First-principles data

We ran r2SCAN with half a core hole on an O atom (of a hydroxyl; neighbours Zn at 2.04 Å (which has 5 O), Ga at 2.17 Å (6 O), In at 2.32 Å (6 O); H at 0.986 Å; 0.99 Å from the defect) at interstitial H (charge +1; as a hydroxyl; nearest metals Zn at 2.2 Å, In at 2.6 Å, Ga at 2.7 Å, In at 2.8 Å and Ga at 2.9 Å) in InGaZnO<sub>4</sub> in the amorphous state (1 eV broadening, energy scale calibrated to ZnO's measured peak) (remark: not checked against measurements; a learned potential made the glass) and found that its O K-edge σ<sub>abs</sub> at peak 1 of 2 is 0.96 Mb and its O K-edge absorption cross section at the 2nd of 2 peaks is 1.68 Mb.